Calculations on Ti₅Nb₂Mo₅ in C2/m with r²SCAN yield a colour CIELAB (L*) of 80, a colour CIELAB (a*) of 2, a colour CIELAB (b*) of 2 and a colour CIELAB (C*) of 3.
With r²SCAN, we obtain for TaPd3Zn2 in P4/mmm a colour CIELAB (L*) of 80, a colour CIELAB (a*) of 1, a colour CIELAB (b*) of 8 and a colour CIELAB (C*) of 8.
Calculations on Ca₂Zn₃Ga₄Al in P4̄m2 with r²SCAN yield a colour CIELAB (L*) of 80, a colour CIELAB (a*) of 0.00, a colour CIELAB (b*) of 2 and a colour CIELAB (C*) of 2.
With r2SCAN+rVV10, we obtain for NiPtBi₄ in P2₁/c a colour CIELAB (L*) of 85, a colour CIELAB (a*) of 1, a colour CIELAB (b*) of 1 and a colour CIELAB (C*) of 1.
With r²SCAN, we obtain for Sc2ZrNi4Ge2Si2 in Immm a colour CIELAB (L*) of 76, a colour CIELAB (a*) of -2, a colour CIELAB (b*) of 6 and a colour CIELAB (C*) of 7.
With r²SCAN, we obtain for Sr2GaSi3 in Pmm2 a colour CIELAB (L*) of 60, a colour CIELAB (a*) of 2, a colour CIELAB (b*) of -12 and a colour CIELAB (C*) of 12.
With r²SCAN, we obtain for Y₂NiZn₃ in Pmm2 a colour CIELAB (L*) of 82, a colour CIELAB (a*) of 4, a colour CIELAB (b*) of 5 and a colour CIELAB (C*) of 6.
With r²SCAN, we obtain for Ta₂NbRu₃ in P4/mmm a colour CIELAB (L*) of 78, a colour CIELAB (a*) of 2, a colour CIELAB (b*) of -2 and a colour CIELAB (C*) of 3.
With r²SCAN, we obtain for LaPt₂As₂ in P4/nmm a colour CIELAB (L*) of 73, a colour CIELAB (a*) of 1, a colour CIELAB (b*) of -1 and a colour CIELAB (C*) of 1.
With r²SCAN, we obtain for Ce₂SbO₂ in I4/mmm a colour CIELAB (L*) of 62, a colour CIELAB (a*) of 0.00, a colour CIELAB (b*) of 7 and a colour CIELAB (C*) of 7.
Calculations on Sc₂MgGa₂ in P4/mbm with r²SCAN yield a colour CIELAB (L*) of 78, a colour CIELAB (a*) of 1, a colour CIELAB (b*) of 6 and a colour CIELAB (C*) of 7.
Calculations on Ce2PaO6 in P-3m1 with r²SCAN yield a colour CIELAB (L*) of 49, a colour CIELAB (a*) of 0.00, a colour CIELAB (b*) of -4 and a colour CIELAB (C*) of 4.
Calculations on SrRh₂PdGa₄ in R3̄m with r²SCAN yield a colour CIELAB (L*) of 78, a colour CIELAB (a*) of 3, a colour CIELAB (b*) of 10 and a colour CIELAB (C*) of 11.
With r²SCAN, we obtain for Sc₂Cu₄Ga₃Al in P4̄m2 a colour CIELAB (L*) of 74, a colour CIELAB (a*) of 5, a colour CIELAB (b*) of 5 and a colour CIELAB (C*) of 7.
Calculations on Pd2Au2Sn in Imma with r²SCAN yield a colour CIELAB (L*) of 79, a colour CIELAB (a*) of 1, a colour CIELAB (b*) of 6 and a colour CIELAB (C*) of 6.
Calculations on Nb₂Ru₅ZnB₂ in P4/mbm with r²SCAN yield a colour CIELAB (L*) of 79, a colour CIELAB (a*) of 0.00, a colour CIELAB (b*) of 0.00 and a colour CIELAB (C*) of 0.00.
With r²SCAN, we obtain for MoPt₂ in Cmcm a colour CIELAB (L*) of 85, a colour CIELAB (a*) of -2, a colour CIELAB (b*) of 0.00 and a colour CIELAB (C*) of 2.
With r²SCAN, we obtain for MnNiIr₆ in P4/mmm a colour CIELAB (L*) of 88, a colour CIELAB (a*) of 0.00, a colour CIELAB (b*) of -2 and a colour CIELAB (C*) of 2.
With r²SCAN, we obtain for La2Pt3Al4Ge in P-4m2 a colour CIELAB (L*) of 77, a colour CIELAB (a*) of 4, a colour CIELAB (b*) of 1 and a colour CIELAB (C*) of 4.
With r²SCAN, we obtain for Pd₆Ge₂Si in P6̄2m a colour CIELAB (L*) of 79, a colour CIELAB (a*) of -4, a colour CIELAB (b*) of -1 and a colour CIELAB (C*) of 4.
With r²SCAN, we obtain for Hf₂In in P6₃/mmc a colour CIELAB (L*) of 75, a colour CIELAB (a*) of -3, a colour CIELAB (b*) of 2 and a colour CIELAB (C*) of 4.
With r²SCAN, we obtain for ScNiRhSi₂ in I4̄m2 a colour CIELAB (L*) of 77, a colour CIELAB (a*) of 3, a colour CIELAB (b*) of 8 and a colour CIELAB (C*) of 8.
Calculations on ScTaNi₄Al₂ in P4/mmm with r²SCAN yield a colour CIELAB (L*) of 72, a colour CIELAB (a*) of -4, a colour CIELAB (b*) of -1 and a colour CIELAB (C*) of 4.
With r²SCAN, we obtain for Mg₆GaSi₂ in Immm a colour CIELAB (L*) of 85, a colour CIELAB (a*) of 2, a colour CIELAB (b*) of -3 and a colour CIELAB (C*) of 3.
With r²SCAN, we obtain for LaRhZn₃ in P2₁/m a colour CIELAB (L*) of 79, a colour CIELAB (a*) of 0.00, a colour CIELAB (b*) of 2 and a colour CIELAB (C*) of 2.
Calculations on IrAl3 in Cmcm with r²SCAN yield a colour CIELAB (L*) of 77, a colour CIELAB (a*) of 1, a colour CIELAB (b*) of 3 and a colour CIELAB (C*) of 3.
With r²SCAN, we obtain for CaIr2GaP in P4/nmm a colour CIELAB (L*) of 75, a colour CIELAB (a*) of 5, a colour CIELAB (b*) of -2 and a colour CIELAB (C*) of 5.
With r²SCAN, we obtain for Mo₃Rh₃Pd₂ in Immm a colour CIELAB (L*) of 87, a colour CIELAB (a*) of 0.00, a colour CIELAB (b*) of 0.00 and a colour CIELAB (C*) of 0.00.
With r²SCAN, we obtain for Rh2IrGa4 in Cmmm a colour CIELAB (L*) of 77, a colour CIELAB (a*) of -5, a colour CIELAB (b*) of 4 and a colour CIELAB (C*) of 6.
Calculations on Pt₂GaGe in P2₁/m with r²SCAN yield a colour CIELAB (L*) of 77, a colour CIELAB (a*) of -1, a colour CIELAB (b*) of -2 and a colour CIELAB (C*) of 2.
Calculations on Mg₃Pd₂Cu in Cmmm with r²SCAN yield a colour CIELAB (L*) of 85, a colour CIELAB (a*) of 6, a colour CIELAB (b*) of 7 and a colour CIELAB (C*) of 9.
With r2SCAN+rVV10, we obtain for Zr5P2Te4 in R-3m a colour CIELAB (L*) of 74, a colour CIELAB (a*) of 0.00, a colour CIELAB (b*) of 1 and a colour CIELAB (C*) of 1.